{"compound": "potassium gold bromide (K5AuBr4)", "space_group": "C2/m", "method": "HSE06", "calculated least direct gap [eV]": 4.00, "calculated band gap with spin-orbit coupling [eV]": 3.91, "calculated least direct gap with spin-orbit coupling [eV]": 3.91}
{"compound": "RbSe2IO8", "space_group": "C2/m", "method": "HSE06", "calculated least direct gap [eV]": 3.76, "calculated band gap with spin-orbit coupling [eV]": 3.60, "calculated least direct gap with spin-orbit coupling [eV]": 3.79}
{"compound": "K2CrF8", "space_group": "C2/m", "method": "HSE06", "calculated least direct gap [eV]": 2.28}
{"compound": "cesium neptunium fluoride (CsNpF8)", "space_group": "P4/nmm", "method": "HSE06", "calculated least direct gap [eV]": 3.44, "calculated band gap with spin-orbit coupling [eV]": 2.66, "calculated least direct gap with spin-orbit coupling [eV]": 2.70}
{"compound": "sodium lithium mercury fluoride (Na2LiHgF6)", "space_group": "P1", "method": "HSE06", "calculated least direct gap [eV]": 1.68, "calculated band gap with spin-orbit coupling [eV]": 1.57}
{"compound": "sodium magnesium sulfide (Na6MgS4)", "space_group": "P6_3mc", "method": "HSE06", "calculated least direct gap [eV]": 3.56, "calculated band gap with spin-orbit coupling [eV]": 3.56}
{"compound": "C6H5NO5S", "space_group": "P-1", "method": "HSE06", "calculated least direct gap [eV]": 4.81, "calculated band gap with spin-orbit coupling [eV]": 4.77}
{"compound": "potassium lithium cerium antimonide (KLi2CeSb2)", "space_group": "P-3m1", "method": "HSE06", "calculated least direct gap [eV]": 1.29}
{"compound": "PS2", "space_group": "P2_1", "method": "HSE06", "calculated least direct gap [eV]": 2.37, "calculated band gap with spin-orbit coupling [eV]": 2.37}
{"compound": "calcium niobium oxide (CaNb2O4)", "space_group": "Pbcm", "method": "HSE06", "calculated least direct gap [eV]": 2.35, "calculated band gap with spin-orbit coupling [eV]": 2.09}
{"compound": "SrP2TeO8", "space_group": "P2_1/c", "method": "HSE06", "calculated least direct gap [eV]": 5.81, "calculated band gap with spin-orbit coupling [eV]": 5.68, "calculated least direct gap with spin-orbit coupling [eV]": 5.68}
{"compound": "sodium copper trifluoride", "space_group": "P2_1/c", "method": "r2SCAN+U", "calculated least direct gap [eV]": 2.54}
{"compound": "La2(CN2)3", "space_group": "C2/m", "method": "HSE06", "calculated least direct gap [eV]": 3.83, "calculated band gap with spin-orbit coupling [eV]": 3.80}
{"compound": "Li2Np2VS6", "space_group": "C2/m", "method": "HSE06", "calculated least direct gap [eV]": 1.39}
{"compound": "lithium yttrium plutonium telluride (Li3Y2PuTe6)", "space_group": "C2/m", "method": "HSE06", "calculated least direct gap [eV]": 1.80}
{"compound": "FrUSbO6", "space_group": "Imma", "method": "HSE06", "calculated least direct gap [eV]": 3.30, "calculated band gap with spin-orbit coupling [eV]": 3.21, "calculated least direct gap with spin-orbit coupling [eV]": 3.21}